We ran r²SCAN on Al4CuGa2La (P4/mmm) and found that its formation energy is -0.45 eV/atom. We ran PBEsol+D3(BJ) on Ag5Al4Zn3 (Cm) (remark: doubtful: it includes the strain energy of another functional's geometry) and found that its formation energy is -0.08 eV/atom. We ran r2SCAN+D3(BJ) on GaIn3S2Se2 (Cm) (at a pressure of 1.5 GPa) and found that its longest distance from Se to its first shell of neighbours is 2.682 Å and its change in volume is -5.916 %. We ran LDA on AgLiSe (P6_3/mmc) (remark: doubtful: it relaxed to a cell whose proportions differ from the given one's by over 8%) and found that its lowest optical phonon at the zone centre (negative if imaginary) is -74.15 cm⁻¹. We ran HSE on In2AlGaP2Sb2 (Cm) (-2.4% biaxial strain in the (010) plane, other dimensions held) and found that its calculated smallest direct gap is 1.407 eV, its energy relative to the unstrained cell is 15.41 meV/atom and its mean in-plane stress, positive in tension is -3.982 GPa. When Co6GeSi2Zn3 (Cmmm) is calculated with HSE, the formation energy is -0.02 eV/atom. When KNa2P (Fm-3m) is calculated with HSE, the formation energy is -0.31 eV/atom. When Al2As5In4N (Pm) is calculated with r²SCAN, the volume is 24.1 Å³/atom.